Calculated properties

Be$_{3}$ZnSe$_{4}$ [P$\bar{4}$3m], temperature: 300 / r²SCAN / lattice thermal conductivity along the most conductive direction at room temperature (BTE, r2SCAN) 28.09 W/m-K / isotropic average of the lattice thermal conductivity tensor at room temperature without isotopic disorder (phonon Boltzmann equation, r2SCAN meta-GGA) 32.19 W/m-K / Γ$_{4ph}$/Γ$_{total}$ of heat-carrying phonons at room temperature (r2SCAN, BTE) 6.0 % / mean free path above which phonons carry half of the heat at room temperature (Boltzmann transport, r²SCAN) 159.9 nm / κ$_{L}$ along a at room temperature (BTE, r2SCAN) 28.09 W/m-K / b-axis lattice thermal conductivity at room temperature from the Boltzmann transport equation with r2SCAN 28.09 W/m-K
Tl$_{2}$SiTe$_{3}$ [Pnma] / r2SCAN+rVV10 / incompressibility 23 GPa
CuBe2BS4 [I-42m], carriers: electrons / a thermal average over PBEsol's bands (fitted to HSE06's, with spin-orbit coupling) / n-type conductivity effective mass from HSE06 bands 0.444 m0
Ca2Cu9Au [Imm2] / r²SCAN / volume per atom 15.3 Å³/atom
PbGe$_{5}$O$_{12}$ (100) surface [P2] / r²SCAN / specific surface energy 1.61 J/m2
dichromium pentafluoride [C2/c] / r2SCAN+U / magnetization M 0.00 μB per atom
SnO2 [Pbcn] / r²SCAN / density 6.95 g/cm^3 / energy above the lowest-energy combination of other phases 11 meV per atom / cohesive energy 4.84 eV atom⁻¹ [experiment: SnO2 (P42/mnm): density = 7 g/cm³ (288 to 298 K); SnO2 (rutile, P42/mnm): cohesive energy = 330 kcal/mol]
Ti$_{4}$Be$_{3}$N$_{6}$ [R3m] / isotropic Eliashberg theory in PBEsol / isotropic Migdal–Eliashberg critical temperature 2.3 K
Si$_{2}$Se$_{3}$ [P$\bar{3}$1m] / r²SCAN / density 3.47 g/cm^3 / energy above the lowest-energy combination of other phases 14 meV per atom / cohesive energy 3.84 eV atom⁻¹
GaIrSi$_{6}$ [R$\bar{3}$] / r²SCAN / volume per atom 16.4 Å³/atom
TiFeRhAl [F-43m] / r²SCAN / magnetization M 0.00 μB per atom
beta-iron(II) sulphate / r2SCAN+U / incompressibility 76 GPa
SbAsSe$_{2}$S [P2$_{1}$/c] / r2SCAN+rVV10 / formation energy -0.21 eV atom⁻¹
Pd5Si3 [Pbam] / r²SCAN / root-mean-square Fermi speed ⟨v_F²⟩^(1/2) 5.21 10⁵ m/s / plasma energy along the a direction 4.37 eV / ω$_{p}$,b 4.20 eV / c-axis plasma frequency 4.37 eV
C$_{18}$H$_{5}$ [P2/m] / HSE06 / calculated lowest direct bandgap 0.92 eV
Li₂CuTaSe₄ [P4̄2m, #111] / r²SCAN / volume per atom 27.7 Å³/atom
MgLiBr$_{3}$ [R$\bar{3}$] / r2SCAN+rVV10 / magnetization M 0.00 μB per atom
Zr2CoCuGe2 [I-42d], (110) surface, no spin / r²SCAN / specific surface energy 2.15 J/m2
fluorite cadmium difluoride [Fm$\bar{3}$m] / r²SCAN / magnetization M 0.00 μB per atom
ZnBi$_{2}$O$_{4}$ [P4/ncc] / r2SCANh (remark: without LO-TO splitting) / highest optical phonon frequency at Γ 600 cm^-1
Bi$_{3}$LuO$_{6}$ [P31c] / HSE06 / calculated lowest direct bandgap 2.70 eV
Sn$_{4}$AlInNa$_{2}$ (130) surface [C2] / r²SCAN (remark: may be polar) / specific surface energy 0.55 J/m2
Au$_{2}$NaK$_{2}$ [P4$_{2}$/mnm] / r²SCAN / volume per atom 29.8 Å³/atom
Li2B [R3m] / r2SCAN+rVV10 / energy width of the hyperbolic regime 0.15 eV / chroma √(a*² + b*²) 21 / lightness index L* 90 / colour coordinate a* 2 / CIELAB b* 21 / minimum principal-axis plasma energy ħω_p,min 3.04 eV